Simulation summary

r2SCAN+rVV10 run on isolated slab of 6 cation layers cleaved from bulk Fm-3m fluorite CeO₂ parallel to (100), HCl adsorbed on both faces, 1 per 29 Å² on each (remark: not checked against measurements) finished: spacing between cation layers 1 and 2 (counted from the surface, mean of both faces) = 2.693 Å, spacing between cation layers 2 and 3 (counted from the surface, mean of both faces) = 2.718 Å, spacing between cation layers 3 and 4 (counted from the surface, mean of both faces) = 2.713 Å
r2SCAN+rVV10 run on unsupported GaN(110) film (NaCl structure, Fm-3m, 9 cation layers), adsorbate-free (remark: not checked against measurements; it may have no barrier to the lower form; only metastable) finished: spacing between cation layers 1 and 2 (counted from the surface, mean of both faces) = 1.298 Å, spacing between cation layers 2 and 3 (counted from the surface, mean of both faces) = 1.631 Å, spacing between cation layers 3 and 4 (counted from the surface, mean of both faces) = 1.437 Å, spacing between cation layers 4 and 5 (counted from the surface, mean of both faces) = 1.507 Å